Computed values

formula & symmetry & theory & result \\
\hline
orthorhombic Ba3Al2Sn3 & Cmcm & r²SCAN & Al–Sn nearest-neighbor distance 2.81 Å; Ba–Sn nearest-neighbor distance 3.36 Å; Ba–Al nearest-neighbor distance 3.56 Å \\
monoclinic Na3Sr2PaTe6 & C2/m & r2SCAN+rVV10 & Pa–Te nearest-neighbor distance 3.01 Å; Na–Te nearest-neighbor distance 3.18 Å; Sr–Te nearest-neighbor distance 3.28 Å \\
monoclinic CaPu(PO4)2 & C2/m & r²SCAN & P–O nearest-neighbor distance 1.49 Å; Pu–O nearest-neighbor distance 2.22 Å; Ca–O nearest-neighbor distance 2.31 Å \\
monoclinic Sr3Zn4Ga2 & C2/m & r²SCAN & Zn–Ga nearest-neighbor distance 2.58 Å; Sr–Zn nearest-neighbor distance 3.31 Å; Sr–Ga nearest-neighbor distance 3.32 Å \\
trigonal RbYCu2Sb2 & P-3m1 & r2SCAN+rVV10 & Cu–Sb nearest-neighbor distance 2.56 Å; Y–Cu nearest-neighbor distance 3.06 Å; Rb–Sb nearest-neighbor distance 3.72 Å \\
tetragonal PtZnGa & P42/mmc & r²SCAN & Pt–Ga nearest-neighbor distance 2.56 Å; Pt–Zn nearest-neighbor distance 2.56 Å \\
tetragonal GdNi2As2 & I4/mmm & r²SCAN & Ni–As nearest-neighbor distance 2.34 Å; Gd–As nearest-neighbor distance 3.13 Å \\
tetragonal NdPt2Si2 & P4/nmm & r²SCAN & Pt–Si nearest-neighbor distance 2.44 Å; Nd–Si nearest-neighbor distance 3.21 Å \\
tetragonal Mg30CrVO32 & P4/mmm & r2SCAN+U & Mg–O nearest-neighbor distance 1.99 Å; Cr–O nearest-neighbor distance 2.10 Å; V–O nearest-neighbor distance 2.14 Å \\
monoclinic Cs2PbZn2Se4 & C2/m & r2SCAN+rVV10 & Zn–Se nearest-neighbor distance 2.39 Å; Pb–Se nearest-neighbor distance 3.05 Å; Cs–Se nearest-neighbor distance 3.59 Å \\
tetragonal NaAgAl2Te4 & I-4 & r2SCAN+rVV10 & Al–Te nearest-neighbor distance 2.61 Å; Ag–Te nearest-neighbor distance 2.84 Å; Na–Te nearest-neighbor distance 2.97 Å \\
orthorhombic TmSeF & Pnma & r²SCAN & Tm–F nearest-neighbor distance 2.23 Å; Tm–Se nearest-neighbor distance 2.79 Å \\
Ca4InSn3 & Pmm2 & r²SCAN & In–Sn nearest-neighbor distance 2.92 Å; nearest-neighbour spacing d(Sn–Sn) 2.92 Å; Ca–Sn nearest-neighbor distance 3.25 Å; Ca–In nearest-neighbor distance 3.27 Å \\
Ni2PaRuO8 & Cmmm & r2SCAN+U & Ru–O nearest-neighbor distance 1.84 Å; Ni–O nearest-neighbor distance 1.98 Å; Pa–O nearest-neighbor distance 2.01 Å \\
Hf3Co2NiGa3 & P-62m & r²SCAN & Ni–Ga nearest-neighbor distance 2.45 Å; Co–Ga nearest-neighbor distance 2.59 Å; Hf–Co nearest-neighbor distance 2.67 Å \\
monoclinic NaIn2PaTe4 & P2/m & r2SCAN+rVV10 & Pa–Te nearest-neighbor distance 3.04 Å; In–Te nearest-neighbor distance 3.14 Å; Na–Te nearest-neighbor distance 3.21 Å \\
triclinic C16H16Cl2GaNO3 & P-1 & r2SCAN+rVV10 & H–C nearest-neighbor distance 1.08 Å; C–O nearest-neighbor distance 1.30 Å; N–C nearest-neighbor distance 1.31 Å; nearest-neighbour spacing d(C–C) 1.37 Å; C–Cl nearest-neighbor distance 1.78 Å; Ga–O nearest-neighbor distance 1.93 Å \\
rhombohedral YSc2MgRh4 & R-3m & r²SCAN & Sc–Rh nearest-neighbor distance 2.64 Å; Mg–Rh nearest-neighbor distance 2.74 Å; Y–Rh nearest-neighbor distance 2.82 Å \\
Ba6AsTe2Cl3 & C2/m & r2SCAN+rVV10 & Ba–As nearest-neighbor distance 3.21 Å; Ba–Cl nearest-neighbor distance 3.24 Å; Ba–Te nearest-neighbor distance 3.39 Å \\
tetragonal CoGaRhS4 & P4122 & r²SCAN & Co–S nearest-neighbor distance 2.30 Å; Ga–S nearest-neighbor distance 2.33 Å; Rh–S nearest-neighbor distance 2.37 Å \\
monoclinic VMo2Pd8 & C2/m & r²SCAN & nearest-neighbour spacing d(Mo–Mo) 2.63 Å; Mo–Pd nearest-neighbor distance 2.70 Å; nearest-neighbour spacing d(Pd–Pd) 2.71 Å; V–Pd nearest-neighbor distance 2.73 Å \\
monoclinic Cs2IrTe3O12 & C2/m & r²SCAN & Te–O nearest-neighbor distance 1.89 Å; Ir–O nearest-neighbor distance 1.96 Å; Cs–O nearest-neighbor distance 3.05 Å \\
triclinic Li5Ni4MnO10 & P-1 & r2SCAN+U & Ni–O nearest-neighbor distance 1.87 Å; Mn–O nearest-neighbor distance 1.90 Å; Li–O nearest-neighbor distance 1.98 Å \\
orthorhombic Sr2PtAs3 & Fmmm & r2SCAN+rVV10 & Pt–As nearest-neighbor distance 2.40 Å; nearest-neighbour spacing d(As–As) 2.43 Å; Sr–As nearest-neighbor distance 3.08 Å \\